According to r2SCAN+rVV10, an MFM capacitor at V = 0 (film: Pca21 Hf0.5Zr0.5O2 (001), both electrodes: NbN (111) with Nb termination) (8 cation planes thick, ordered alloy, rock-salt NbN strained to fit the film, abrupt single-domain model, polarization counted from cubic fluorite, at the interface that the polarization points toward) (remark: not checked against measurements; an electrode reconstructed; the film reconstructed here) has an area-normalised count of contacts from film hafnium to electrode nitrogen of 1.3 per nm², a smallest interatomic separation between film-side Hf and electrode-side N of 2.35 Å, an average length of interfacial contacts between Hf atoms of the film and N atoms of the electrode of 2.35 Å, an area-normalised count of contacts from film hafnium to electrode niobium of 12.6 per nm², a smallest interatomic separation between film-side Hf and electrode-side Nb of 2.90 Å and an average length of interfacial contacts between Hf atoms of the film and Nb atoms of the electrode of 3.40 Å.